Computed values

According to HSE06 + SOC, YAgSeS [P21] has a Seebeck coefficient at zero doping and T = 900 K of -112 μV K⁻¹.
At the r²SCAN + SOC level, RhSiTe [P21/c] (remark: The undoped crystal's own electrons and holes change the coefficient by 10 μV/K or more up to 10¹⁸ per cm³ at 600 K and up to 10¹⁹ at 900 K, and the second set's often at heavier doping and lower temperature too. Those values hang on the gap, and on giving electrons and holes the same relaxation time. r2SCAN usually makes a gap too narrow. HSE06 gives these bands a gap of 0.95 eV) shows a Seebeck coefficient at zero doping and T = 300 K of 204 μV K⁻¹.